solid Cu(C8H5F3NO)2 (C8H5F3NO has SMILES [O-]C(=Cc1ccccn1)C(F)(F)F), molecular crystal, space group P-1, 2 formula units per primitive cell by rev-vdW-DF2 -> mean Cu-O bond length 1.949 Å, mean Cu-N bond length 2.023 Å, shortest intermolecular F-C contact 2.94 Å, shortest intermolecular F-F contact 2.74 Å, shortest intermolecular C-H contact 2.82 Å, shortest intermolecular Cu-Cu contact 3.47 Å